formula, symmetry, case, theory, remark, result
cubic Y₂O₃, Ia-3, "pair made of a H interstitial defect and Ca substituting for Y, charge 0, on the Y site with 6 O at 2.28 Å, atom: O with 1 H at 0.99 Å, 3 Y at 2.34 to 2.62 Å, 1 Ca at 2.45 Å and 1 O at 2.80 Å, 1.0 Å from the defect", PBEsol ΔSCF on r2SCAN geometries, such values missed their lab check, O 1s XPS chemical shift relative to the defect-free host 2.24 eV
"silicon (100) surface (2×1) whose dimers each carry one hydrogen atom and one OH group, with all the groups on the same side of the row", -, "O atom (in C4H12O4Ti; bonded to C and Ti; accepting an H bond from O) of reacted Ti(OMe)4 (turned into C4H13O5Ti (with OH from the slab, on Si)), coverage 0.85 per nm²", r2SCAN ΔSCF on r2SCAN+rVV10 geometries, "not checked against measurements; the surface is metastable, as it has a lower form; other products may be lower", core-level O 1s binding-energy shift (relative to O bonded to C and Ti in gaseous Ti(OMe)4) -1.23 eV; initial-state part of the O 1s shift (relative to O bonded to C and Ti in gaseous Ti(OMe)4) 0.13 eV; final-state (screening) part of the O 1s shift (relative to O bonded to C and Ti in gaseous Ti(OMe)4) -1.36 eV
NH-terminated TiN(111) (1 ML of NH on the sites of the next N layer), -, "O atom (in HO2; bonded to H and O, and to Ti of the surface; donating an H bond to N) of reacted O3 (split into HO2 (with H from the slab, on Ti) and O (on Ti)), coverage 1.08 per nm²", r2SCAN ΔSCF on r2SCAN+rVV10 geometries, not checked against measurements; an idealized termination; other products may be lower, "O 1s XPS BE shift (ref. O bonded to O in O₃ gas, adsorbate-free surface WF added) -6.68 eV; initial-state component of the O 1s binding-energy shift with respect to O bonded to one other O in the free O₃ molecule (vacuum-referenced by adding the adsorbate-free surface's work function) -3.49 eV; final-state contribution ΔE_final to the O 1s BE shift from O bonded to a neighboring O in gaseous O₃ (vacuum-referenced by adding the adsorbate-free surface's work function) -3.19 eV"
magnesium oxide (MgO), -, "Hg substituting for Mg, charge 0, atom: O with 5 Mg at 1.98 to 2.13 Å and 1 Hg at 2.28 Å, 2.3 Å from the defect", PBEsol ΔSCF on r2SCAN geometries, such values missed their lab check, O 1s XPS chemical shift relative to the defect-free host -0.26 eV
amorphous indium zinc oxide with an atomic In:Zn ratio of 1:2, -, "O atom (of a hydroxyl; neighbours Zn at 1.99 Å (which has 3 O), In at 2.17 Å (6 O), In at 2.30 Å (6 O); H at 1.025 Å; 1.03 Å from the defect) at interstitial H (charge -1; as a hydroxyl; nearest metals Zn at 2.3 Å, Zn at 2.5 Å, In at 2.6 Å, In at 2.6 Å and In at 2.8 Å)", r2SCAN ΔSCF, "a learned potential made the glass; it may ionize in a larger cell; metals trap two of the electrons, and in HSE06 such forms are almost never as stable as charge +1; includes a lasting rearrangement of the glass; without the cell's charged background, about 0.2 eV higher per unit of positive charge", O 1s core-level shift (CLS) from the mean O binding energy in the pristine film 1.18 eV
Mo(110)/a-Al₂O₃/Mo(110) (+6.2 O/nm²), -, O atom (bonded to 2 Al at 1.72 to 1.88 Å and 1 Y at 2.17 Å; bonded to the added Y; 3.4 Å into the amorphous Al2O3 from the electrode's outer plane) at Y on Al's site (2.4 Å into the amorphous Al2O3 from the electrode's outer plane) in a stack, PBEsol ΔSCF on r2SCAN geometries, "atoms' shifts narrowly missed their lab check; one small model of the interface; the stack has a lower, rebuilt form", "E_B(O 1s, with defect) − E_B(O 1s, same atom without defect) -0.41 eV; O 1s initial-state shift referenced to the same atom without the defect -0.26 eV; core-hole screening contribution to the O 1s shift with respect to the same atom in the absence of the defect -0.15 eV"
clean (111) surface of rhodium, -, "O atom (in Cl2MoO; bonded to Mo, and to Rh of the surface) of reacted MoOCl4 (split into Cl2MoO (on Rh) and 2 × Cl (on Rh)), coverage 1.01 per nm²", r2SCAN ΔSCF on r2SCAN+rVV10 geometries, not checked against measurements; other products may be lower, "O 1s BE shift (after adding the work function of the surface without adsorbates, reference: O attached to Mo in MoOCl₄ vapor) -3.74 eV; O 1s BE shift, initial-state part (adsorbate-free surface WF added, reference: O bonded to Mo in gas-phase MoOCl₄) -1.03 eV; electronic relaxation part of the work-function-corrected oxygen 1s XPS shift vs. O attached to Mo in MoOCl₄ vapour (Φ of the adsorbate-free surface added) -2.71 eV"
orthorhombic Hf₀.₅Zr₀.₅O₂(100) slab supported on non-crystalline SiO₂, -, O atom (bonded to 1 Al at 1.74 Å and 1 Zr at 1.89 Å with an angle of 126°; bonded to the added Al; 0.5 Å into the orthorhombic Hf0.5Zr0.5O2 from the interface) at an O vacancy with 2 Al in place of Hf and Zr beside it (charge -2; 1.0 Å into the orthorhombic Hf0.5Zr0.5O2 from the interface) in a stack, HSE06 ΔSCF, atoms' shifts narrowly missed their lab check; one small model of the interface; the alloy is an ordered stand-in, "E_B(O 1s, with defect) − E_B(O 1s, same atom without defect) -0.64 eV"
amorphous In-Ga-Zn oxide (In:Ga:Zn = 1:1:2), -, "O atom (neighbours Zn at 1.83 Å (which has 3 O), Ga at 1.86 Å (4 O), Ga at 1.91 Å (4 O); 3.4 Å from the defect) at an O vacancy (charge +2; the missing O was bonded to 2 In and 2 Zn; nearest metals Zn at 1.8 Å, In at 2.3 Å, In at 2.3 Å, Zn at 2.8 Å and Ga at 3.3 Å)", HSE06 ΔSCF on r2SCAN geometries, "not checked against measurements; a learned potential made the glass; without the cell's charged background, about 0.2 eV higher per unit of positive charge", O 1s core-level shift (CLS) from the mean O binding energy in the pristine film 0.63 eV
a-Al₂O₃-coated a-InGa₃Zn₂O₈, -, "O atom (bonded to 1 H at 0.97 Å, 1 Ga at 1.95 Å and 2 Zn at 2.02 to 2.10 Å; bonded to the added H; 2.4 Å into the amorphous InGa3Zn2O8 from the interface) at W on Ga's site with added H (charge +4; 2.5 Å into the amorphous InGa3Zn2O8 from the interface) in a stack", r2SCAN ΔSCF on HSE06 geometries, atoms' shifts narrowly missed their lab check; one small model of the interface; includes a wider rearrangement of the stack; an unsure alignment; a lower structure may be missing, "E_B(O 1s, with defect) − E_B(O 1s, same atom without defect) 3.17 eV"
hexagonal La₂O₃, -, "pair made of the O self-interstitial and Ge substituting for La, charge -1, on the O site with 4 La at 2.37 to 2.45 Å, atom: O with 1 Ge at 1.80 Å and 3 La at 2.55 to 2.67 Å, 1.8 Å from the defect", HSE06 ΔSCF on r2SCAN geometries, such values missed their lab check, O 1s XPS chemical shift vs. the equivalent site in the defect-free crystal 0.93 eV; O 1s core-level shift with respect to the site-averaged pristine bulk value 1.06 eV
HfO₂ with an interfacial layer of SiO₂ on Si₀.₅Ge₀.₅(001) strained to match silicon, -, O atom (bonded to 1 Si at 1.64 Å and 1 Hf at 1.96 Å with an angle of 127°; 2.0 Å into the amorphous SiO2 from the SiO2/HfO2 interface nearest the channel's upper face) in a stack, HSE06 ΔSCF, atoms' shifts narrowly missed their lab check; one small model of the interface; the alloy is an ordered stand-in; a final state kept from drawing electrons into an empty level, O 1s XPS chemical shift referenced to the mean line in the interior of the amorphous SiO₂ above the channel -0.70 eV
monoclinic HfO2(010) between W(110) electrodes with 5.6 more O per nm², -, O atom (bonded to 3 W at 2.01 to 2.19 Å; 3.2 Å from the defect's centre; 1.1 Å outside the electrode's outer plane) at La on Hf's site (2.7 Å into the monoclinic HfO2(010) from the electrode's outer plane) in a stack, PBEsol ΔSCF on r2SCAN geometries, atoms' shifts narrowly missed their lab check; one small model of the interface; includes a wider rearrangement of the stack; atoms move off their sites; the shift's zero is unsure by a few tenths of an eV, "O 1s binding energy shift referenced to the average in defect-free monoclinic HfO₂(010) at 3–5.5 Å from the metal -0.32 eV; initial-state term of ΔE_B(O 1s) relative to the mean E_B at 3–5.5 Å from the metal in defect-free monoclinic HfO₂(010) 0.64 eV; core-hole screening contribution to the O 1s BE shift, referenced to the average over sites 3–5.5 Å from the metal in defect-free m-HfO₂(010) -0.96 eV"
monoclinic HfO₂(010) sandwiched between TiN(001) electrodes, -, O atom (bonded to 2 Hf at 2.01 to 2.04 Å and 1 Ti at 2.14 Å; 3.0 Å from the defect's centre; 2.1 Å into the monoclinic HfO2(010) from the electrode's outer plane) at Al on Hf's site (3.3 Å into the monoclinic HfO2(010) from the electrode's outer plane) in a stack, r2SCAN ΔSCF, "atoms' shifts narrowly missed their lab check; one small model of the interface; the stack has a lower, rebuilt form", "E_B(O 1s, with defect) − E_B(O 1s, same atom without defect) -0.74 eV"
amorphous In-Ga oxide (In:Ga = 1:5), -, "O atom (neighbours Ga at 1.85 Å (which has 4 O), Ga at 1.87 Å (5 O), Ga at 1.93 Å (5 O)), defect-free, quenched sample 3", r2SCAN ΔSCF, not checked against measurements; a learned potential made the glass, O 1s core-level shift (CLS) from the mean O binding energy in the pristine film 0.09 eV
amorphous HfO2 on amorphous SiO2, -, O atom (bonded to 1 Si at 1.64 Å and 2 Hf at 2.26 to 2.33 Å; 2.6 Å from the defect's centre; 1.0 Å into the amorphous HfO2 from the interface) at interstitial H (charge -1; 1.5 Å into the amorphous SiO2 from the interface) in a stack, PBEsol ΔSCF on HSE06 geometries, atoms' shifts narrowly missed their lab check; one small model of the interface, "ΔE_B(O 1s) referenced to the average line position inside the a-HfO₂ layer without the defect 0.09 eV; initial-state O 1s CLS vs. the mean line of the defect-free a-HfO₂ interior -0.34 eV; O 1s final-state shift, referenced to the mean peak position in the interior of the pristine amorphous HfO₂ 0.43 eV"